Computed values

| compound | case | functional | remark | ¹⁷O quadrupolar coupling constant C_Q [MHz] |
|---|---|---|---|---|
| amorphous InGaZnO$_{4}$ (a-InGaZnO$_{4}$) | O atom (bonded to 1 In, 1 Ga and 1 Zn; 2.55 Å from the defect) at an O vacancy holding one H (charge -1; as H on metal; the missing O was bonded to 1 In and 2 Zn; nearest metals Zn at 1.9 Å, In at 2.2 Å, Zn at 2.4 Å, Ga at 3.0 Å and Zn at 3.5 Å) | LAK on r2SCAN geometries | such values missed their lab check; a learned potential made the glass; metals trap two of the electrons, and in HSE06 such forms are almost never as stable as charge +1 | 5.23 |